First-principles data

monoclinic Bi2CeCs3Se6 (C2/m) by HSE -> calculated minimum direct band gap 2.58 eV
tetragonal MnSrAsF (P4/nmm) by r²SCAN -> elastic constant C11 122 GPa, elastic constant C12 21.4 GPa, elastic constant C13 38.8 GPa, elastic constant C33 82.0 GPa, elastic constant C44 38.2 GPa, elastic constant C66 33.8 GPa
ScVO4 (P21/c) by r²SCAN -> magnitude of e²qQ/h at the V site 10.2 MHz, frequency of the uppermost V NQR line 2.07 MHz
rhombohedral GaRh3Pu2 (R-3m) by r²SCAN -> Pu-projected spin moment magnitude from a calculation with spin-orbit coupling 4.53 Bohr magnetons, Rh-projected spin moment magnitude from a calculation with spin-orbit coupling 0.16 Bohr magnetons, spin contribution to the total magnetic moment with SOC 9.59 μB per formula unit
hexagonal Co6MgAs3P (P-6m2) by r²SCAN (remark: metallic, and in good metals electrons carry most of the heat) -> B/G 1.99, longitudinal speed of sound 6.04 km s⁻¹, shear-wave speed cs 3.32 km s⁻¹, average sound speed v_avg 3.70 km s⁻¹, characteristic Debye temperature Θ 476 K, glass limit of κ_lat 1.3 W/(m K)
hexagonal Y5Te3 (P63/mcm) by r2SCAN+rVV10 -> ε″ (interband, 0.5 eV) 65, ε″ (interband, 0.75 eV) 46, ε″ (interband, 1 eV) 35, ε″ (interband, 1.25 eV) 24, ε″ (interband, 1.5 eV) 20, ε″ (interband, 2 eV) 12
CaAu5Ge2 (Immm) by r²SCAN -> density of states at the Fermi level with spin-orbit coupling 0.30 per eV per atom
triclinic Co3Cu5Sr5Ba3O24 (P1) by r2SCAN+U -> V/N 11.7 Å³ per atom
CsMnInBr4 (P21/m) by r2SCAN+U+rVV10 -> E_above_hull 57 meV per atom, mass per unit volume 4.26 g/cc
tetragonal CoV7 (I4/mmm) by r²SCAN -> Fermi-level density of states 0.91 per eV per atom
tetragonal Ni4ScP2 (P42/mnm) by r²SCAN -> heat of formation -0.86 eV/atom
tetragonal PtNi7As2 (I4/mmm) by r²SCAN -> calculated energy band gap 0.00 eV